## intermetallic Ni₇Mg (Fm3̄m, no. 225), +1% biaxial strain in the (001) plane, other dimensions held
PBEsol+DMFT results
largest lasting moment of a d shell in the paramagnet: 0.277 μB
largest instantaneous moment of a d shell: 1.031 μB
mass enhancement of the quasiparticles: 2.200

## dimolybdenum nitride (Mo₂N) (I4₁/amd, no. 141), +2.4% uniaxial strain along [110], other dimensions held
PBEsol+DMFT results
largest lasting moment of a d shell in the paramagnet: 0.110 μB
largest instantaneous moment of a d shell: 1.742 μB
mass enhancement of the quasiparticles: 1.153

## manganese oxide Mn₆O (P3̄1m, no. 162), -2.25% uniaxial strain along [11-20], other dimensions held
PBEsol+DMFT results
largest lasting moment of a d shell in the paramagnet: 0.552 μB
largest instantaneous moment of a d shell: 2.133 μB
mass enhancement of the quasiparticles: 1.743

## indium copper manganese sulfide In₂CuMnS₄ (Amm2, no. 38)
PBEsol+DMFT results
largest lasting moment of a d shell in the paramagnet: 3.890 μB
largest instantaneous moment of a d shell: 3.958 μB